According to r2SCAN, 6H-perovskite Ba3LuRu2O9 has an elastic constant (C11) of 225 GPa, an elastic constant (C12) of 80.4 GPa, an elastic constant (C13) of 89.0 GPa, an elastic constant (C33) of 244 GPa and an elastic constant (C44) of 50.1 GPa.
According to r2SCAN, CrMnAl24 (space group #12) has an elastic constant (C46) of 0.1 GPa.
At the r2SCAN level, Na3GaS3 (space group P21/c) shows an elastic constant (C11) of 47.1 GPa, an elastic constant (C12) of 14.5 GPa, an elastic constant (C13) of 22.6 GPa, an elastic constant (C22) of 46.5 GPa, an elastic constant (C23) of 21.8 GPa and an elastic constant (C33) of 45.9 GPa.
According to r2SCAN, GdRuO4 (space group #2) has an elastic constant (C11) of 309 GPa, an elastic constant (C12) of 119 GPa, an elastic constant (C13) of 123 GPa, an elastic constant (C22) of 323 GPa, an elastic constant (C23) of 95.1 GPa and an elastic constant (C33) of 219 GPa.